{"formula": "diamond cubic elemental silicon", "case": "C–vacancy defect pair (CSi–VSi), charge +1, spin 1/2, about C3v symmetry, nucleus: Si with 4 Si at 2.35 to 2.38 Å, 3.4 Å from the atom with the most spin, mean of 3 alike", "xc": "hybrid DFT (HSE06)", "remark": "sensitive to the k-mesh", "N↑ − N↓ in the atom's Voronoi cell [electrons]": 0.048, "s-orbital spin population in the atom's PAW sphere [electrons]": 0.004, "site-projected net spin of p character (PAW sphere) [electrons]": 0.020, "integrated d spin density inside the atomic PAW sphere [electrons]": 0.001}
{"formula": "monoclinic HfO2", "sg": "P21/c", "case": "Ti on Hf's site next to a vacancy of O, charge -2, spin 1, on the O site with 4 Hf at a mean 2.20 Å, about C1 symmetry, nucleus: Hf with 6 O at 2.05 to 2.26 Å, 3.25 Å from the atom with the most spin", "xc": "hybrid DFT (HSE06)", "N↑ − N↓ in the atom's Voronoi cell [electrons]": 0.031, "site-projected net spin of p character (PAW sphere) [electrons]": 0.001, "integrated d spin density inside the atomic PAW sphere [electrons]": 0.017}